Simulation summary

Task: estimate the CHGNet 0.3.0 (machine-learned potential) result for CrTiSi3C5 in #156 (-1% biaxial strain in the (0001) plane).
Answer: strain energy 1.748 meV atom⁻¹ and mean in-plane normal stress in the tension-positive convention -3.021 GPa

Q: What does DFT (PBEsol) give for ordered Mg0.4Cd0.6S in #160 (+1.5% biaxial strain in the (0001) plane, other dimensions held)?
A: The strain energy is 4.482 meV atom⁻¹ and the mean in-plane normal stress in the tension-positive convention is 1.951 GPa.

Q: What does BLYP give for 2H-YCuO2 in P63/mmc (+1% biaxial strain in the (0001) plane, other dimensions held)?
A: The strain energy is 1.753 meV atom⁻¹ and the mean in-plane normal stress in the tension-positive convention is 2.173 GPa.

Task: estimate the DFT (PBEsol) result for GaAl3BP5 in #160 (+2% biaxial strain in the (0001) plane, other dimensions held).
Answer: strain energy 9.696 meV atom⁻¹ and mean in-plane normal stress in the tension-positive convention 4.008 GPa

Task: estimate the HISS result for CuGePS in #160 (+1.12% shear strain between [1-100] and [11-20]).
Answer: strain energy 0.398 meV atom⁻¹ and tangential stress 0.611 GPa

Task: estimate the r2SCAN+SOC result for Ag3AuSe2 in #155 (+1% uniaxial strain along [11-20]).
Answer: strain energy 0.160 meV atom⁻¹ and applied uniaxial stress (σ > 0 for tension) 0.233 GPa

Task: estimate the DFT (LDA) result for CsKZrF6 in #149 (-4.5% biaxial strain in the (10-10) plane, other dimensions held).
Answer: strain energy 13.15 meV atom⁻¹ and mean in-plane normal stress in the tension-positive convention -2.376 GPa

Task: estimate the MACE-MPA-0 (machine-learned potential) result for ZnPt2In in #25 (+1% biaxial strain in the (010) plane).
Answer: strain energy 1.760 meV atom⁻¹ and mean in-plane normal stress in the tension-positive convention 1.638 GPa

Task: estimate the BLYP result for NaYO2 in #194 (-1% uniaxial strain along [11-20]).
Answer: strain energy 0.925 meV atom⁻¹ and applied uniaxial stress (σ > 0 for tension) -1.999 GPa

Task: estimate the GFN1-xTB (tight binding) result for 4H-Ag in #194 (+2.4% uniaxial strain along [11-20], other dimensions held).
Answer: strain energy 4.389 meV atom⁻¹ and applied uniaxial stress (σ > 0 for tension) 2.983 GPa

Task: estimate the optB88-vdW result for wurtzite ZnO in #186 (-0.5% uniaxial strain along [1-100]).
Answer: strain energy 0.096 meV atom⁻¹ and applied uniaxial stress (σ > 0 for tension) -0.529 GPa

Task: estimate the rigid-ion Morse (force field) result for Ca2Sn3O8 in C2/m (-1% uniaxial strain along [010]).
Answer: strain energy 0.840 meV atom⁻¹ and applied uniaxial stress (σ > 0 for tension) -1.935 GPa